Calculated properties

TiSi2 (space group P6222), C40 structure, in shear on (11-21) along [-12-1-3], other stresses relaxed by r²SCAN -> separation of the titanium–silicon neighbours most extended by the load when sheared to 17.5% strain 2.919 Å, separation of the titanium–silicon neighbours most extended by the load when sheared to 21% strain 2.986 Å, separation of the titanium–silicon neighbours most extended by the load when sheared to 24.5% strain 3.094 Å, separation of the titanium–silicon neighbours most extended by the load when sheared to 26.2% strain 3.165 Å, separation of the titanium–silicon neighbours most extended by the load when sheared to 28% strain 3.352 Å
Ti5Si3 (space group P63/mcm), Mn5Si3-type structure, in tension along [10-10], other stresses relaxed by r²SCAN (remark: past the first instability in r2SCAN) -> length of the most stretched Ti–Si bond at 20% tensile strain 3.122 Å, length of the most stretched Ti–Si bond at 22.5% tensile strain 3.209 Å, length of the most stretched Ti–Si bond at 25% tensile strain 3.300 Å, length of the most stretched Ti–Si bond at 27.5% tensile strain 3.397 Å, length of the most stretched Ti–Si bond at 30% tensile strain 3.663 Å